Computed values

Q: What does HSE give for Al at the B position (Al_B) in hexagonal BN (at the measured lattice, charge -1, spin 1/2, about Cs symmetry, nucleus: B with 3 N at 1.44 to 1.45 Å, 2.53 Å from the atom with the most spin, mean of 2 alike) (remark: this charge is never the stable one; in a test radical the isotropic part was over 25% off the all-electron value)?
A: The principal ¹¹B hyperfine value (smallest in size) is -0.91 MHz, the principal ¹¹B hyperfine value (middle in size) is 2.16 MHz, the principal ¹¹B hyperfine value (largest in size) is -3.32 MHz and the core-polarization part of the isotropic ¹¹B hyperfine coupling is -2.25 MHz.